Simulation summary

S4Se2TaW2, antimony substitutional on tantalum in a sheet, substitution level 1/5 by TM (remark: doubtful) -> work function 5.2 eV
Ca-La-Ga compound Ca2LaGa6 [P6/mmm], (10-10) facet, 12.7 Å thin film by GGA-PBEsol -> work function 4.1 eV
RhZn2Ga [P63/mmc], (0001) surface, 11.9 Å film by HSE12s (remark: doubtful) -> work function 4.1 eV
molybdenum iridium nickel germanide (Mo2IrNiGe2) [P-4m2], (001) facet, 18.9 Å thin film by HSEsol -> work function 4.2 eV
LaCoZn [P-62m], (10-10) surface, 12.1 Å film by GGA-PBEsol -> work function 2.8 eV
Rh-Pt compound Rh2Pt [I4/mmm], (101) facet, 10.5 Å thin film by r²SCAN -> work function 4.8 eV
Zr-Ta-Ru compound ZrTaRu, thin film exposing the (110) face, roughly 11 angstroms thick by GGA-PBEsol -> work function 4.1 eV
Hf-Au compound Hf2Au3 [P4/nmm], (100) facet, 3.5 Å thin film by TM -> work function 4.2 eV